Calculated properties

When neutral antisite Ti on the Cu sublattice (site 2 of 2) in TiCu6Al6 (C2/m, No. 12) (supercell size: 26 atoms, reference: pure elements) is calculated with HSE (remark: doubtful: it includes the strain energy of another functional's geometry), the formation energy is 1.45 eV.
We ran rVV10 on HfSbSe4 (C2/m) and found that its bulk modulus is 35 GPa.